Calculated properties

* trigonal Ge2 Ir1 Ni3 in P3m1: PET-OMat-S (machine-learned potential) lowest zone-center optical phonon frequency (negative if imaginary) 39.88 cm^-1
* chalcopyrite CuGaTe₂, +1.5% [100] uniaxial strain: r2SCAN volume per atom 27.5 A^3/atom
* monoclinic Ba2 La1 Nb1 O6 in C2/m, +3% [010] uniaxial strain: vdW-DF-C09 computed band gap 3.03 eV
* KAlTe2 in I4/mcm: SCAN+rVV10 total-energy difference E − E_C2/c -32.10 meV atom⁻¹
* Cu3TaS3Te in R3m, -2% uniaxial strain along [1-100]: SCAN+rVV10 electron effective mass 1.08 mₑ
* trigonal Co3 Fe2 Pt1 in P3̄m1: EAM (force field) lowest zone-center optical phonon frequency (negative if imaginary) 122.3 cm^-1
* trigonal O49 Zr27 in P3m1, +1.6% biaxial strain parallel to (112̄0), zero out-of-plane strain: vdW-DF-cx (remark: doubtful: the cells may differ in a second way, such as a distortion that only some of them made, so their differences needn't come from the stated change) DOS near E_F (about ±0.4 eV) 0.187 states/eV per atom
* rhombohedral Co1 Pd2 Pt1 Te6 in R3̄, at 1.5 gigapascals: r2SCAN lattice parameter along the a axis 6.916 angstrom, c 16.51 angstrom, calculated density 8.979 g/cc, ⟨d_NN⟩ 2.605 angstrom, shortest Co–neighbor distance in the first coordination shell 2.559 angstrom, first-shell Co bond distance (max.) 2.559 angstrom